Simulation summary

SnTe$_2$ [C2/m, no. 12], $\mathrm{Se_{Te}}$, 1 in 16 | DFT-HSE06 (remark: doubtful: it includes the strain energy of another functional's geometry) | substitution energy: -0.16 eV
MgNiSi [P4/nmm, no. 129], $\mathrm{Au_{Ni}}$, 1 in 8 | DFT-PBEsol | substitution energy: 0.99 eV
Ta2Nb3VN6 [P-6m2], W substituting for Nb (site 2 of 2), 1 in 12 | DFT-PBEsol | substitution energy: 2.02 eV
TiS$_2$ [I4$_1$/amd, no. 141], $\mathrm{Ru_{Ti}}$, 1 in 8 | PET-OMat-S (machine-learned potential) | substitution energy: 3.27 eV
Bi$_8$Se$_3$ [C2/m, no. 12], $\mathrm{Te_{Se}}$ (6-fold site), 1 in 9 | rVV10 | substitution energy: 0.39 eV
Ruddlesden-Popper K$_3$Ni$_2$F$_7$, $\mathrm{Se_{F}}$ (site 3 of 3), 1 in 14 | DFT-PBEsol (remark: not the ground state) | substitution energy: 4.95 eV
Sn3Ge5SeTe7 [P1], Sb substituting for Te (site 2 of 7), 1 in 14 | DFT-HSE06 (remark: doubtful: it includes the strain energy of another functional's geometry) | substitution energy: 0.66 eV
Ag$_2$ZnSnS$_4$ [I-42m, no. 121], $\mathrm{Pb_{Ag}}$, 1 in 8 | DFT-HSE06 (remark: doubtful: it includes the strain energy of another functional's geometry) | substitution energy: 1.24 eV
kesterite ZnCu2GeS4, Pd-for-Zn substitution, 1/5 substitution | r2SCAN-L (remark: doubtful: it includes the strain energy of another functional's geometry) | substitution energy: 1.95 eV
Ti3TaAl2N2 [P3m1], C substituting for N (next to 3 Ta and 3 Ti), 1 in 8 | mBEEF (remark: doubtful: it includes the strain energy of another functional's geometry) | substitution energy: 0.97 eV
CaMg$_3$ [P6$_3$/mmc, no. 194], $\mathrm{Hf_{Ca}}$, 1 in 12 | SOGGA | substitution energy: 1.15 eV
ordered PbSe$_{0.25}$Te$_{0.75}$ [Pmmm, no. 47], $\mathrm{Ga_{Pb}}$ (site 2 of 3), 1 in 16 | DFT-r2SCAN (remark: doubtful) | substitution energy: 1.15 eV
LaY$_4$Ag [P4/mmm, no. 123], $\mathrm{Pd_{Ag}}$, 1 in 4 | PET-OMat-S (machine-learned potential) | substitution energy: -0.93 eV
Nb$_2$WMo$_4$ [R3m, no. 160], $\mathrm{Sn_{Nb}}$ (site 1 of 2), 1 in 8 | r2SCAN+SOC | substitution energy: 1.01 eV
nine-layer rhombohedral BaRuO$_3$, $\mathrm{Zn_{Ru}}$ (site 2 of 2), 1 in 6 | DFT-PBEsol | substitution energy: -0.04 eV
Cu3Au-type VIr$_3$, $\mathrm{Cu_{V}}$, 1 in 8 | DFT-PBEsol (remark: doubtful) | substitution energy: 2.34 eV
Cd5HgS4Te2 [P1], As substituting for S (site 3 of 4), 1 in 16 | DFT-r2SCAN | substitution energy: 2.06 eV
Ba$_2$Ta$_2$O$_7$ [Cmcm, no. 63], $\mathrm{Cs_{Ba}}$ (12-fold site), 1 in 8 | r2SCAN+D3(BJ) | substitution energy: 6.04 eV
Ag2ZnGeTe4 [I-4], Si substituting for Ge, 1 in 4 | AM05 (remark: doubtful: it includes the strain energy of another functional's geometry) | substitution energy: -0.07 eV
Mg$_6$ZrO$_8$ [Fm-3m, no. 225], $\mathrm{Se_{O}}$ (5-fold site), 1 in 32 | DFT-HSE06 | substitution energy: 4.70 eV
TiO$_2$ [P3$_1$21, no. 152], $\mathrm{Cl_{O}}$, 1 in 18 | DFT-PBEsol | substitution energy: 3.00 eV
pilsenite (Bi$_4$Te$_3$) [R-3m, no. 166], $\mathrm{Pt_{Bi}}$ (6-fold site), 1 in 16 | AM05 | substitution energy: 0.79 eV
La2Sn2O7 [Fd-3m], Si substituting for Sn, 1 in 8 | DFT-HSE06 | substitution energy: -1.70 eV
PtPS [P2$_1$3, no. 198], $\mathrm{Se_{S}}$, 1 in 16 | r2SCAN+SOC (remark: doubtful: it includes the strain energy of another functional's geometry) | substitution energy: 0.31 eV
HfZr3S7Se [P3m1], Nb substituting for Zr (site 1 of 3), 1 in 9 | HSE06+D3(BJ) (remark: doubtful: it includes the strain energy of another functional's geometry) | substitution energy: 2.60 eV
K$_3$GeSe$_3$ [C2/m, no. 12], $\mathrm{Ga_{Ge}}$, 1 in 4 | SevenNet-l3i5 (machine-learned potential) | substitution energy: -0.26 eV
Sc$_3$Pd$_7$ [P-1, no. 2], $\mathrm{Cd_{Pd}}$ (site 4 of 4), 1 in 21 | DFT-PBEsol | substitution energy: 0.50 eV
Mg$_3$In$_2$Sn$_3$ [P-1, no. 2], $\mathrm{Bi_{Sn}}$ (next to 4 In, 6 Mg and 2 Sn), 1 in 12 | DFT-PBEsol | substitution energy: 0.10 eV
MoCoGa [F-43m], Re substituting for Mo, 1 in 8 | optB88-vdW (remark: doubtful: it includes the strain energy of another functional's geometry) | substitution energy: 0.80 eV
Ti$_5$ZnGa$_2$ [C2/m, no. 12], $\mathrm{Au_{Zn}}$, 1 in 4 | r2SCAN+D3(BJ) | substitution energy: -0.61 eV
Ba2Nb5O9 [P4/mmm], Na substituting for Ba, 1 in 4 | DFT-PBEsol | substitution energy: 2.15 eV
Ca$_3$Al$_2$O$_6$ [I4/mmm, no. 139], $\mathrm{S_{O}}$ (next to 1 Al), 1 in 30 | PBEsol+D3 (remark: doubtful: it includes the strain energy of another functional's geometry) | substitution energy: 3.23 eV